Formula	Method	Remark	Cahill-Pohl minimum thermal conductivity at 300 K [W/(m K)]	Cahill-Pohl minimum thermal conductivity at high temperature [W/(m K)]	Longitudinal speed of sound [km/s]	Transverse speed of sound [km/s]
a-As₆Ga₃₀Te₆₄	r²SCAN+rVV10	a learned potential made the glass; its conductivities tend to be high	0.28	0.28	2.47	1.39
a-Ge₂₄S₁₆Se₆₀	r²SCAN+rVV10	a learned potential made the glass; its conductivities tend to be high	0.25	0.25	2.12	1.17